Calculations on a Ta-on-Hf substitution adjacent to a Zr-on-Hf substitution ($\mathrm{Ta_{Hf}}$–$\mathrm{Zr_{Hf}}$) in HfO$_2$ (Pca2$_1$, no. 29) (charge -1, spin 1, about C1 symmetry, nucleus: O with 1 Hf at 2.01 Å, 1 Zr at 2.08 Å and 1 Ta at 2.16 Å, 2.16 Å from the atom with the most spin) with PBEsol on HSE06 geometries (remark: the electron may be partly the host's own) yield an isotropic hyperfine interaction with the oxygen-17 nucleus of 0.83 MHz, an anisotropic part b of the ¹⁷O hyperfine interaction (A∥ = a$_{iso}$ + 2b) of 1.16 MHz, a ¹⁷O quadrupolar coupling constant C$_Q$ of 1.66 MHz and a Voronoi spin population of the atom of 0.071 electrons. Calculations on an Ir-on-Al substitution ($\mathrm{Ir_{Al}}$) in alpha-Al$_2$O$_3$ (R-3c, no. 167) (charge -1, spin 1/2, about C1 symmetry, nucleus: O with 3 Al at 1.83 to 2.00 Å and 1 Ir at 2.08 Å, 2.08 Å from the atom with the most spin) with HSE06 hybrid DFT yield an isotropic hyperfine interaction with the oxygen-17 nucleus of -8.09 MHz, an anisotropic part b of the ¹⁷O hyperfine interaction (A∥ = a$_{iso}$ + 2b) of -1.96 MHz, a ¹⁷O quadrupolar coupling constant C$_Q$ of 2.92 MHz, a quadrupole asymmetry parameter of 0.89, a Voronoi spin population of the atom of 0.008 electrons and a spin-up minus spin-down s occupation in the atom's PAW sphere of 0.001 electrons.